DFT results

DFT (r2SCAN) predicts that Cu$_2$La$_2$Pt in #12 has a Re(ε) at 633 nm of -5.5 and an imaginary permittivity ε″ at 633 nm of 12.
DFT (r2SCAN) predicts that AgAuHfZn in #216 has a CIELAB lightness L* of 72, a redness (a*) of 7, a color parameter b* of 4 and a chroma C* of 8.
DFT (r2SCAN) gives In$_2$Si$_2$Y$_5$ in #64 a calculated VBM–CBM gap of 0.0 eV.
DFT (r2SCAN) predicts that RhRuTe$_4$ in #14 has a mean atoms-in-molecules (AIM) basin volume for Rh of 18.0 Å3, a mean atoms-in-molecules (AIM) basin volume for Ru of 17.6 Å3 and a mean atoms-in-molecules (AIM) basin volume for Te of 24.9 Å3.
DFT (r2SCAN) gives Al$_2$HfRu$_3$ in #123 an intensity reflection coefficient at 450 nm of 42 %, an intensity reflection coefficient at 550 nm of 39 %, an intensity reflection coefficient at 633 nm of 37 % and an intensity reflection coefficient at 650 nm of 36 %.
r2SCAN+rVV10 gives F$_5$O$_2$Pb in #2 an on-site magnetic moment m_O of 0.28 Bohr magnetons.
DFT (r2SCAN) gives SrRuN3 in P2/m an elastic tensor component C$_{44}$ of 7.5 GPa, an elastic tensor component C$_{55}$ of 70.0 GPa, an elastic tensor component C$_{66}$ of 36.3 GPa, an elastic tensor component C$_{15}$ of -6.9 GPa, an elastic tensor component C$_{25}$ of -16.3 GPa and an elastic tensor component C$_{35}$ of -15.2 GPa.
DFT (r2SCAN) predicts that MgPdPt6 in P4/mmm has an avg. Im ε$_{inter}$ for λ from 800 to 2500 nm of 66.
r2SCAN+rVV10 gives C11H14O4 in P21 an energy separation between the two highest valence bands of 0.01 eV.
DFT (r2SCAN) predicts that In$_8$RhY$_2$ in #123 has an elastic tensor component C$_{11}$ of 125 GPa, an elastic tensor component C$_{12}$ of 41.7 GPa, an elastic tensor component C$_{13}$ of 46.1 GPa, an elastic tensor component C$_{33}$ of 119 GPa, an elastic tensor component C$_{44}$ of 32.9 GPa and an elastic tensor component C$_{66}$ of 32.9 GPa.
DFT (r2SCAN) gives As$_2$Ca$_4$S in #122 an effective mass of electrons in the (001) plane of 3.2 m_0 and an electron effective mass along the c axis of 0.73 m_0.
DFT (r2SCAN) predicts that BaTbPuO6 in P-31c has a size of the spin moment μ$_S$ per plutonium atom with spin-orbit interaction, neglecting 4f moments of 1.08 Bohr magnetons and a total spin moment without the 4f contribution (with SOC) of 0.95 μB per formula unit.
DFT (r2SCAN) gives InPd$_6$Sb$_2$ in #189 an elastic tensor component C$_{11}$ of 215 GPa, an elastic tensor component C$_{12}$ of 127 GPa, an elastic tensor component C$_{13}$ of 119 GPa, an elastic tensor component C$_{33}$ of 138 GPa and an elastic tensor component C$_{44}$ of 48.7 GPa.
DFT (r2SCAN) predicts that Ta2V4Si3C3 in C2/c has a λ at the reflectance dip of 420 nm and a reflectance at the dip of 43 %.
r2SCAN+rVV10 predicts that Br$_6$Cs$_3$Sb in #84 has a calculated min. direct gap of 3.24 eV and a calculated band gap with SOC of 2.93 eV.
r2SCAN+U gives orthoferrite EuFeO3 in Pnma a total magnetic moment per atom of 1.2 μB/atom. Measurements on it find a saturation moment per atom of 0.008 μB (orthoferrite, in a saturating field, weak ferromagnetic moment of canted antiferromagnet).
hybrid DFT (HSE06) predicts that MgO$_4$Os in #65 has a calculated VBM–CBM gap of 1.7 eV.
r2SCAN+U gives F$_8$InPu$_2$ in #8 a principal component of the electric field gradient at the indium site of -1.06 ×10²¹ V/m², an EFG asymmetry (In) of 0.66, an absolute value of the nuclear quadrupole coupling constant of indium of 19.8 MHz and a highest ν$_{NQR}$(In) of 3.19 MHz.
r2SCAN+U predicts that CoF$_6$KRh in #149 has a calculated min. direct gap of 2.71 eV.
DFT (r2SCAN) gives CuNb$_2$Ti in #99 a bulk modulus K of 150 GPa.
r2SCAN+rVV10 predicts that Ag$_2$S$_5$Te$_2$ in #46 has an E above hull of 60 meV/atom, an E$_{coh}$ of 2.97 eV atom⁻¹, a mass per unit volume of 4.73 g/cm³ and an E$_{form}$ (SOC) of 0.005 eV atom⁻¹.
r2SCAN+rVV10 shifted to the HSE06 gap gives BaCu2HfSe4 in I222 a refractive index for 589 nm light polarised parallel to the a-axis of 2.82, an index of refraction along b at a wavelength of 589 nm of 2.89 and an index of refraction along c at a wavelength of 589 nm of 2.96.
r2SCAN+U shifted to the HSE06 gap gives Co$_2$F$_7$KTl$_2$ in #5 a n(0) of 1.75, an electronic part of the relative permittivity (ε$_{el}$) of 3.07, a n at 589 nm of 1.79, a static electronic birefringence of 0.031, a Δn(589 nm) of 0.037 and an Abbe value of 30.
r2SCAN+rVV10 predicts that C$_8$H$_{13}$NO$_3$ in #2 has a mean atoms-in-molecules (AIM) basin volume for C of 7.7 Å3, a mean atoms-in-molecules (AIM) basin volume for H of 5.9 Å3, a mean atoms-in-molecules (AIM) basin volume for O of 15.5 Å3 and a mean atoms-in-molecules (AIM) basin volume for N of 14.7 Å3.
DFT (r2SCAN) predicts that MgFeW₂N₄ in #11 has a formation energy per atom of -0.7 eV atom⁻¹.
DFT (r2SCAN) predicts that Mg5Rh2AgBi2 in P4/mbm has a formation energy per atom of -0.2 eV atom⁻¹.
DFT (r2SCAN) predicts that AsNiSn in #14 has a formation energy per atom of -0.2 eV atom⁻¹.
DFT (r2SCAN) predicts that La$_2$PtRh$_3$Si$_4$ in #115 has an intensity reflection coefficient at 450 nm of 41 %, an intensity reflection coefficient at 550 nm of 43 %, an intensity reflection coefficient at 633 nm of 50 % and an intensity reflection coefficient at 650 nm of 51 %.
DFT (r2SCAN) gives Cu$_3$Pt in #139 an interband part of Im ε(ω) at a photon energy of 3 eV of 10 and an interband part of Im ε(ω) at a photon energy of 5 eV of 4.5.
DFT (r2SCAN) gives CaLa2Pt in R3m a total spin magnetic moment with spin-orbit coupling of 0.08 μB per formula unit.
DFT (r2SCAN) predicts that Mo$_3$NPd in #65 has a formation energy per atom of -0.2 eV atom⁻¹.
r2SCAN+U+rVV10 gives Cl$_8$Fe$_2$Rb$_3$ in #12 a formation energy per atom of -1.7 eV atom⁻¹.